Bis(cyclopentadienyl)dimethylhafnium adsorbed on a full inhibitor layer of 3-hexyne (bound by hexyne → C6H9* + ½ H2; 2.7 per nm²) on bare (111) face of copper (1.48 nm² periodic slab model) was studied in optB88-vdW//r2SCAN+rVV10 (remark: not checked against measurements), where its molecular adsorption energy (negative if bound) equals -0.74 eV.
Bis(ethylbenzene)molybdenum adsorbed on amorphous SiO2 with 4.1 Si-CH3 per nm² (1.45 nm² cell) was studied in HSE06-D3(BJ)//r2SCAN+rVV10 (remark: not checked against measurements; one patch of a glass that a learned potential made; the slab may have a lower form), where its molecular adsorption energy (negative if bound) equals -0.82 eV.
Within ωB97M-V//r2SCAN+rVV10, tricarbonyl(2,3-dimethylbutadiene)ruthenium adsorbed on β-Si₃N₄(0001) (surface groups per nm²: 6.0 Si-H, 6.0 NH) (1.50 nm² periodic slab model) (remark: not checked against measurements) is found to have a molecular adsorption energy (negative if bound) of -0.71 eV.
Within RPBE//r2SCAN+rVV10, H2 adsorbed on TiN(111), with a full layer of O in the places of the next N, and H on one O in three, carrying the product of O-H* + Ru(EtCp)2 → O-Ru(EtCp)* + EtCpH (0.93 nm² periodic slab model) (remark: not checked against measurements; the precursor's own reaction is doubtful; the reference surface relaxed to a lower form) is found to have a molecular adsorption energy (negative if bound) of 0.00 eV.
Within r2SCAN+rVV10, diethylzinc adsorbed on amorphous HfO₂ with 6.7 OH/nm² (1.19 nm² periodic slab model) (remark: not checked against measurements; one patch of a glass that a learned potential made) is found to have a molecular adsorption energy (negative if bound) of -1.06 eV.
Tricarbonyl(cycloheptatriene)molybdenum adsorbed on a full inhibitor layer of acetic acid (bound by AcOH → C2H3O* + O* + ½ H2; 3.9 per nm²) on bare (110) face of molybdenum (1.54 nm² periodic slab model) was studied in rev-vdW-DF2//r2SCAN+rVV10 (remark: not checked against measurements), where its molecular adsorption energy (negative if bound) equals -0.67 eV.
Within r2SCAN+rVV10, dimethylbis(methylcyclopentadienyl)hafnium adsorbed on bare C54-TiSi2(001) (1.57 nm² cell) (remark: not checked against measurements; includes a rearrangement of the surface; the slab has a lower form) is found to have a molecular adsorption energy (negative if bound) of -1.75 eV.
Within rev-vdW-DF2//r2SCAN+rVV10, MoO2Br2 adsorbed on a full inhibitor layer of butanethiol (bound by BuSH → C4H9S* + ½ H2; 6.1 per nm²) on bare (110) face of tungsten (1.48 nm² periodic slab model) (remark: not checked against measurements; the adsorbed precursor is ionized, so this holds only at about one per cell) is found to have a molecular adsorption energy (negative if bound) of -0.68 eV.